DFT results

Q: What does detailed balance with unit sticking on optB88-vdW//rev-vdW-DF2 give for 1,3-CHD/Co(0001) (chd: 1,3-cyclohexadiene) (remark: the same calculation in rev-vdW-DF2 missed its lab check on binding energies)?
A: The log10 k_des (s⁻¹) at 200 °C is 0.8, the log10 k_des (s⁻¹) at 300 °C is 3.7 and the log10 k_des (s⁻¹) at 400 °C is 5.8.

Task: estimate the detailed balance with unit sticking on rev-vdW-DF2 result for CH3NC(CH3)NCH2 on Al-terminated θ-CuAl2(001) (remark: this method missed its lab check on binding energies).
Answer: log10 k_des (s⁻¹) at 200 °C -17.0, log10 k_des (s⁻¹) at 300 °C -10.8 and log10 k_des (s⁻¹) at 400 °C -6.4

Task: estimate the detailed balance with unit sticking on optB88-vdW//rev-vdW-DF2 result for CH3N(CH3)CH2CH2NCH2 adsorbed on the (111) facet of CoSi2 with Si as the terminating layer (remark: the same calculation in rev-vdW-DF2 missed its lab check on binding energies).
Answer: log10 k_des (s⁻¹) at 200 °C 0.0, log10 k_des (s⁻¹) at 300 °C 3.5 and log10 k_des (s⁻¹) at 400 °C 6.0

Task: estimate the detailed balance with unit sticking on RPBE//rev-vdW-DF2 result for the (CH3)3CNH2/Mo(111) adsorption system (remark: the same calculation in rev-vdW-DF2 missed its lab check on binding energies).
Answer: log10 k_des (s⁻¹) at 200 °C 11.3, log10 k_des (s⁻¹) at 300 °C 12.2 and log10 k_des (s⁻¹) at 400 °C 12.8